First-principles data

rhombohedral Mg3AlGaO6 [R3m] was studied in MACE-MPA-0 (machine-learned potential) (remark: without LO-TO splitting), where its top optical phonon equals 648 cm-1. Within PBEsol, tetragonal TaVSn2 [I4mm] (pressurized to 1 GPa) (remark: without LO-TO splitting) is found to have a top optical phonon of 226 cm-1. Within HSE06, monoclinic Mg3ZnSeTe3 [Cm] (ε_biax = -0.75% in the (100) plane) (remark: without LO-TO splitting) is found to have a top optical phonon of 291 cm-1. Within r²SCAN, orthorhombic KTe [Pbam] (-2.4% biaxial (001) strain at constant perpendicular cell length) (remark: without LO-TO splitting) is found to have a top optical phonon of 159 cm-1. Within PET-OMat-S (machine-learned potential), NaRhS2 [P-3m1] (remark: without LO-TO splitting) is found to have a top optical phonon of 317 cm-1. TiSn2C3 [P63mc] was studied in PBEsol (remark: without LO-TO splitting), where its top optical phonon equals 737 cm-1. tetragonal Cu2Ag2Zn [I4/mmm] (using the Pd2Ag2Zn cell parameters) was studied in HSE06 (remark: without LO-TO splitting), where its top optical phonon equals 171 cm-1. tetragonal AgCa2GaSe4 [I-42m] was studied in r²SCAN (remark: without LO-TO splitting), where its top optical phonon equals 229 cm-1.